Computed values

GaN (0001̄) face covered with adsorbed hydrogen, neutral Sc atom on Ga's site, H on three top atoms in four, 1.05 nm² cell / r2SCAN+rVV10 / mean length of the Sc atom's bonds to the host (in the second atomic layer) 2.07 Å / mean length of the Sc atom's bonds to the host (in the fourth atomic layer) 2.07 Å / mean length of the Sc atom's bonds to the host (in the sixth atomic layer) 2.06 Å